Computed values

At the r2SCAN ΔSCF level, a pair made of B on a lattice site and Ni at an interstitial site in diamond cubic elemental silicon (Fd$\bar{3}$m) (charge -1, atom: Ni with 1 B at 2.02 Å and 6 Si at 2.37 to 2.48 Å, part of the defect) (remark: such values missed their lab check, which had only other elements; one k-point can split like atoms by about 0.3 eV) shows a Ni 2p XPS chemical shift vs. interstitial Ni (q = 0) of -0.53 eV, an initial-state term of ΔE$_B$(Ni 2p) (reference: interstitial Ni, defect charge 0) of -0.33 eV and a final-state contribution to the Ni 2p core-level shift relative to interstitial Ni in charge state 0 of -0.20 eV.